DFT results

Cs3Al2SbTe3 (No. 5), (100) face
functional: HSE06, as a correction to r²SCAN+rVV10
remark: about 1.1 eV more on a face of like energy
ionisation energy by HSE06: 2.32 eV
electron affinity by HSE06 at the most stable face: 0.17 eV

Zn3WO6 (C2/c), (100) surface
functional: HSE06, as a correction to r²SCAN+rVV10
remark: about 0.4 eV more on a face of like energy
ionisation energy by HSE06: 7.27 eV
electron affinity by HSE06 at the most stable face: 3.19 eV

PbCd7Cl12F6 (No. 149), (0001) face
functional: HSE06, as a correction to r²SCAN
ionisation energy by HSE06: 9.02 eV
electron affinity by HSE06: 6.04 eV

Ba2CdTeO6 (No. 87), (101) face, against: water
functional: HSE06, as a correction to r²SCAN+rVV10
remark: about 1.7 eV more on a face of like energy
ionisation energy by HSE06: 5.41 eV
electron affinity by HSE06: 2.39 eV

SrCuF4 (No. 62), (001) face
functional: HSE06, as a correction to r²SCAN+rVV10
ionisation energy by HSE06: 7.99 eV
electron affinity by HSE06 at the most stable face: 3.54 eV

FrLiAl4Sb2Te4 (No. 119), (001) face
functional: HSE06, as a correction to r²SCAN+rVV10
ionisation energy by HSE06: 1.98 eV
electron affinity by HSE06: 0.25 eV

GeSi2O6 (Pnma), (100) surface, against: GaAs
functional: HSE06, as a correction to r²SCAN+rVV10
ionisation energy by HSE06: 9.61 eV
electron affinity by HSE06: 3.58 eV

TlI-type SnS, (010) face
functional: HSE06, as a correction to r²SCAN+rVV10
remark: the crystal distorts in a learned potential
ionisation energy by HSE06: 3.99 eV
electron affinity by HSE06 at the most stable face: 3.67 eV
observed: SnS (Pnma): ionisation energy = 4.71 eV (single crystal, 300 K, XPS), electron affinity = 3.65 eV (single crystal, 300 K, XPS and IPES)

CaHg3Cd3O6(OH)Cl (No. 164), (0001) face
functional: HSE06, as a correction to r²SCAN+rVV10
ionisation energy by HSE06: 8.64 eV
electron affinity by HSE06 at the most stable face: 6.29 eV

CsBe2Al2SbTe4 (P-421m), (001) surface
functional: HSE06, as a correction to r²SCAN+rVV10
ionisation energy by HSE06: 1.32 eV
electron affinity by HSE06 at the most stable face: -0.62 eV

K2Hf(PO4)2 (No. 147), (0001) face
functional: HSE06, as a correction to r²SCAN+rVV10
ionisation energy by HSE06: 6.73 eV
electron affinity by HSE06: -0.16 eV

CsZn2AlTe4 (No. 154), (0001) face
functional: HSE06, as a correction to r²SCAN+rVV10
ionisation energy by HSE06: 4.74 eV
electron affinity by HSE06 at the most stable face: 2.63 eV

Sn(SO4)(SeO4) (P-3), (0001) surface
functional: HSE06, as a correction to r²SCAN+rVV10
ionisation energy by HSE06: 10.74 eV
electron affinity by HSE06 at the most stable face: 6.27 eV

UGeTe4 (No. 36), (010) face
functional: HSE06, as a correction to r²SCAN+rVV10
ionisation energy by HSE06: 5.30 eV
electron affinity by HSE06 at the most stable face: 4.15 eV

HgGa2Se2 (R-3m), (0001) surface
functional: HSE06, as a correction to r²SCAN+rVV10
ionisation energy by HSE06: 5.63 eV
electron affinity by HSE06: 3.93 eV

CsPrTeCl2 (No. 62), (101) face, against: GaAs
functional: HSE06, as a correction to r²SCAN+rVV10
remark: 4f levels left out
ionisation energy by HSE06: 5.26 eV
electron affinity by HSE06: 2.65 eV